{"formula": "TiTaCN", "sg": "R3m, #160", "case": "oxygen substituting for nitrogen, 25% O", "xc": "DFT (PBEsol)", "mean density of states in a window of roughly ±0.4 eV centred on EF [states/eV per atom]": 0.320}
{"formula": "MoAlB MAB phase", "sg": "Cmcm, #63", "xc": "DFT (PBE)", "mean density of states in a window of roughly ±0.4 eV centred on EF [states/eV per atom]": 0.228}
{"formula": "Co2B", "sg": "I4/mcm, #140", "case": "carbon substituting for boron, 12.5% C", "xc": "DFT (PBE)", "mean density of states in a window of roughly ±0.4 eV centred on EF [states/eV per atom]": 1.035, "spin polarization ratio near the Fermi energy [%]": -51.14, "net magnetic moment of the simulation cell (spin only) [Bohr magnetons]": 16.27, "maximum site-projected spin moment [Bohr magnetons]": 1.081}
{"formula": "TaCrAlC", "sg": "P-3m1, #164", "case": "titanium substituting for tantalum, 25% Ti", "xc": "DFT (r2SCAN)", "remark": "doubtful: the average over energy may be far from the value at the Fermi level itself, and can even change the other way", "mean density of states in a window of roughly ±0.4 eV centred on EF [states/eV per atom]": 0.485}
{"formula": "Pb2BiSbS6", "sg": "C2/m", "xc": "vdW-DF-cx", "mean density of states in a window of roughly ±0.4 eV centred on EF [states/eV per atom]": 0.328}
{"formula": "ordered WSe0.5Te1.5", "sg": "Pm, #6", "case": "neutral tungsten vacancy defect (site 3 of 4), 24-atom cell", "xc": "PBE+D3(BJ)", "mean density of states in a window of roughly ±0.4 eV centred on EF [states/eV per atom]": 0.445}
{"formula": "bct Sn", "sg": "I4/mmm, #139", "case": "indium on a lattice site, 1 in 32", "xc": "DFT (r2SCAN)", "mean density of states in a window of roughly ±0.4 eV centred on EF [states/eV per atom]": 0.513}
{"formula": "Ni2Cu3Ag", "sg": "Amm2, #38", "xc": "r2SCAN+rVV10", "remark": "doubtful", "mean density of states in a window of roughly ±0.4 eV centred on EF [states/eV per atom]": 0.690}
{"formula": "rhombohedral Sb", "sg": "R-3m, #166", "xc": "PBE+SOC", "remark": "doubtful", "mean density of states in a window of roughly ±0.4 eV centred on EF [states/eV per atom]": 0.164}
{"formula": "Zr3WMo2N6", "sg": "R3, #146", "case": "hafnium substituting for zirconium (site 2 of 3), 11.1% Hf", "xc": "DFT (PBE)", "mean density of states in a window of roughly ±0.4 eV centred on EF [states/eV per atom]": 0.260}
{"formula": "Ag6InSn", "sg": "P4/mmm, #123", "case": "neutral silver vacancy defect (next to 8 Ag and 4 Sn), 32-atom cell", "xc": "DFT (r2SCAN)", "remark": "doubtful", "mean density of states in a window of roughly ±0.4 eV centred on EF [states/eV per atom]": 0.277}
{"formula": "Co3PdSi4", "sg": "R3, #146", "xc": "LAK", "remark": "doubtful: the average over energy may be far from the value at the Fermi level itself, and can even change the other way", "mean density of states in a window of roughly ±0.4 eV centred on EF [states/eV per atom]": 0.355}
{"formula": "Hf2ZrTiN4", "sg": "C2/m, #12", "case": "neutral titanium-on-zirconium antisite defect, 32-atom cell", "xc": "BLYP", "mean density of states in a window of roughly ±0.4 eV centred on EF [states/eV per atom]": 0.399}
{"formula": "WGeSi", "sg": "I4mm, #107", "case": "vanadium substituting for tungsten, 11.1% V", "xc": "DFT (PBE)", "mean density of states in a window of roughly ±0.4 eV centred on EF [states/eV per atom]": 0.232}
{"formula": "ZrTiInC", "sg": "P-6m2, #187", "xc": "LAK", "mean density of states in a window of roughly ±0.4 eV centred on EF [states/eV per atom]": 0.299}
{"formula": "Ti4AlC2As", "sg": "P-6m2", "case": "neutral Al vacancy, 32-atom cell", "xc": "DFT (PBEsol)", "mean density of states in a window of roughly ±0.4 eV centred on EF [states/eV per atom]": 0.587}